r2SCAN run on cubic Nb2Ru6B (Fm-3m), (110) slab finished: surface energy = 2.89 J/m²
r2SCAN run on triclinic LaSm2Th4N7 (P1), (-121) slab finished: surface energy = 1.14 J/m²
r2SCAN run on rhombohedral lead titanium oxide (R3m), (10-10) slab finished: surface energy = 0.92 J/m²
r²SCAN+rVV10 run on hexagonal Ti3Ru3P2S (P-6), (11-21) slab finished: surface energy = 1.88 J/m²
r2SCAN run on Zr2Co2GeTe (R3m), (0001) surface, no spin (remark: may be polar) finished: surface energy = 1.53 J/m²
PBEsol run on cubic ScZr3Os4 (Im-3m), (211) slab finished: surface energy = 2.79 J/m²
r²SCAN+rVV10 run on orthorhombic AsSF (P212121), (103) slab finished: surface energy = 0.22 J/m²
r2SCAN run on PtS (P6222), (20-23) surface finished: surface energy = 0.46 J/m²